Simulation summary

InGaZnO4 (amorphous, low density, 5.53 g/cm³), In atom (bonded to 5 O at 2.04 to 2.21 Å), pristine, quenched model 7 | LAK on r2SCAN geometries (remark: such values missed their lab check, which had only other elements; a learned potential made the glass) | ¹¹⁵In quadrupolar coupling constant C_Q: 257 MHz